Compound  Space group  Theory  Result
CaZrBi  #139  r2SCAN+rVV10  interband contribution to ε2 at 3 eV 11; interband contribution to ε2 at 5 eV 10
Au4Sn3  I-43d  r2SCAN  interband contribution to ε2 at 0.5 eV 212; interband contribution to ε2 at 0.75 eV 87; interband contribution to ε2 at 1 eV 61; interband contribution to ε2 at 1.25 eV 59; interband contribution to ε2 at 1.5 eV 47; interband contribution to ε2 at 2 eV 24
Co₄Pt₅  #139  r2SCAN  interband contribution to ε2 at 0.5 eV 144; interband contribution to ε2 at 0.75 eV 100; interband contribution to ε2 at 1 eV 71; interband contribution to ε2 at 1.25 eV 53; interband contribution to ε2 at 1.5 eV 36; interband contribution to ε2 at 2 eV 25
Cu₅Al₂  #66  r2SCAN  interband contribution to ε2 at 3 eV 9.2; interband contribution to ε2 at 5 eV 7.0
CaRuIrB₂  #119  r2SCAN  interband contribution to ε2 at 3 eV 6.8; interband contribution to ε2 at 5 eV 7.7
Pd4Cu3Zn2  P-3m1  r2SCAN  interband contribution to ε2 at 0.5 eV 28; interband contribution to ε2 at 0.75 eV 11; interband contribution to ε2 at 1 eV 13; interband contribution to ε2 at 1.25 eV 26; interband contribution to ε2 at 1.5 eV 26; interband contribution to ε2 at 2 eV 14
LaIrAl  Pnma  r2SCAN  interband contribution to ε2 at 3 eV 14; interband contribution to ε2 at 5 eV 9.5
LaPd₅Ga₇  #44  r2SCAN  interband contribution to ε2 at 0.5 eV 98; interband contribution to ε2 at 0.75 eV 76; interband contribution to ε2 at 1 eV 46; interband contribution to ε2 at 1.25 eV 33; interband contribution to ε2 at 1.5 eV 26; interband contribution to ε2 at 2 eV 18
Ca3PdZn  P21/m  r2SCAN  interband contribution to ε2 at 0.5 eV 87; interband contribution to ε2 at 0.75 eV 49; interband contribution to ε2 at 1 eV 35; interband contribution to ε2 at 1.25 eV 21; interband contribution to ε2 at 1.5 eV 14; interband contribution to ε2 at 2 eV 7.8
Rh₃B₂  #167  r2SCAN  interband contribution to ε2 at 0.5 eV 108; interband contribution to ε2 at 0.75 eV 65; interband contribution to ε2 at 1 eV 39; interband contribution to ε2 at 1.25 eV 28; interband contribution to ε2 at 1.5 eV 19; interband contribution to ε2 at 2 eV 12
InTi₃N₂  #194  r2SCAN  interband contribution to ε2 at 3 eV 10; interband contribution to ε2 at 5 eV 8.7
NbCuGa  #38  r2SCAN  interband contribution to ε2 at 0.5 eV 55; interband contribution to ε2 at 0.75 eV 49; interband contribution to ε2 at 1 eV 48; interband contribution to ε2 at 1.25 eV 47; interband contribution to ε2 at 1.5 eV 35; interband contribution to ε2 at 2 eV 22
LiCaGa4  P-6m2  r2SCAN  interband contribution to ε2 at 0.5 eV 14; interband contribution to ε2 at 0.75 eV 8.8; interband contribution to ε2 at 1 eV 16; interband contribution to ε2 at 1.25 eV 16; interband contribution to ε2 at 1.5 eV 19; interband contribution to ε2 at 2 eV 24
BaNiIn  #12  r2SCAN  interband contribution to ε2 at 3 eV 8.8; interband contribution to ε2 at 5 eV 4.3
MgAu6Zn5  Cmmm  r2SCAN  interband contribution to ε2 at 0.5 eV 73; interband contribution to ε2 at 0.75 eV 24; interband contribution to ε2 at 1 eV 22; interband contribution to ε2 at 1.25 eV 14; interband contribution to ε2 at 1.5 eV 9.9; interband contribution to ε2 at 2 eV 16
CaYPd2Al4  Amm2  r2SCAN  interband contribution to ε2 at 3 eV 10; interband contribution to ε2 at 5 eV 5.8
Zr2IrPt3Si4  P-4m2  r2SCAN  interband contribution to ε2 at 3 eV 17; interband contribution to ε2 at 5 eV 9.2
SrNiPdIn₅  #44  r2SCAN  interband contribution to ε2 at 0.5 eV 37; interband contribution to ε2 at 0.75 eV 42; interband contribution to ε2 at 1 eV 53; interband contribution to ε2 at 1.25 eV 43; interband contribution to ε2 at 1.5 eV 30; interband contribution to ε2 at 2 eV 20
LaRu₄P₄  #123  r2SCAN  interband contribution to ε2 at 0.5 eV 48; interband contribution to ε2 at 0.75 eV 28; interband contribution to ε2 at 1 eV 25; interband contribution to ε2 at 1.25 eV 19; interband contribution to ε2 at 1.5 eV 16; interband contribution to ε2 at 2 eV 16
La₄AuAl₁₂  #229  r2SCAN  interband contribution to ε2 at 0.5 eV 72; interband contribution to ε2 at 0.75 eV 44; interband contribution to ε2 at 1 eV 46; interband contribution to ε2 at 1.25 eV 38; interband contribution to ε2 at 1.5 eV 33; interband contribution to ε2 at 2 eV 29
RhPd₂Pt  #123  r2SCAN  interband contribution to ε2 at 3 eV 12; interband contribution to ε2 at 5 eV 4.1
La₂MgPt₄Zn₃  #115  r2SCAN  interband contribution to ε2 at 0.5 eV 70; interband contribution to ε2 at 0.75 eV 65; interband contribution to ε2 at 1 eV 35; interband contribution to ε2 at 1.25 eV 26; interband contribution to ε2 at 1.5 eV 20; interband contribution to ε2 at 2 eV 14
La₂Pt₄Zn₃Ga  #115  r2SCAN  interband contribution to ε2 at 3 eV 10; interband contribution to ε2 at 5 eV 6.2
TiPd₈Al₂  #71  r2SCAN  interband contribution to ε2 at 0.5 eV 54; interband contribution to ε2 at 0.75 eV 40; interband contribution to ε2 at 1 eV 31; interband contribution to ε2 at 1.25 eV 28; interband contribution to ε2 at 1.5 eV 34; interband contribution to ε2 at 2 eV 30